Ba2SrWO6 in C2/m, monoclinic
functional: r²SCAN
V_zz(Ba): -6.19 ×10²¹ V/m²
(V_xx − V_yy)/V_zz at the Ba site: 0.79
modulus of the barium nuclear quadrupole coupling e²Qq/h: 35.3 MHz
highest nuclear quadrupole resonance frequency of barium: 19.4 MHz
V_zz(Sr): -2.62 ×10²¹ V/m²
(V_xx − V_yy)/V_zz at the Sr site: 0.58

MoMn3Ni12 in P4/mmm, tetragonal
functional: r²SCAN
V_zz(Mo): 2.23 ×10²¹ V/m²
(V_xx − V_yy)/V_zz at the Mo site: 0.00
modulus of the molybdenum nuclear quadrupole coupling e²Qq/h: 1.19 MHz
highest nuclear quadrupole resonance frequency of molybdenum: 0.356 MHz

Nb4V2Ge3C3 in C2/c, monoclinic
functional: r²SCAN
V_zz(V): 0.98 ×10²¹ V/m²
(V_xx − V_yy)/V_zz at the V site: 0.13
modulus of the vanadium nuclear quadrupole coupling e²Qq/h: 1.24 MHz
highest nuclear quadrupole resonance frequency of vanadium: 0.264 MHz

Ag2Mo2O5(SeO3)2 in C2/c, monoclinic
functional: r²SCAN
V_zz(Mo): -7.25 ×10²¹ V/m²
(V_xx − V_yy)/V_zz at the Mo site: 0.53
modulus of the molybdenum nuclear quadrupole coupling e²Qq/h: 3.86 MHz
highest nuclear quadrupole resonance frequency of molybdenum: 1.10 MHz
V_zz(Se): -35.8 ×10²¹ V/m²
(V_xx − V_yy)/V_zz at the Se site: 0.12